| crystal | system | theory | remark | defect level (+5/+4) above E$_V$ of a-InGaZnO$_4$ [eV] |
|---|---|---|---|---|
| an O vacancy with added S near the interface of amorphous SiO2 on amorphous InGaZnO4 | 3.3 Å into the amorphous InGaZnO4 from interface 1 | HSE06 | one site in one model; a metastable level; the glass itself may hold the carrier; the passivant doesn't stay bonded at the defect; includes a wider rearrangement of the stack; an unsure charge correction; this method missed its lab check | 1.92 |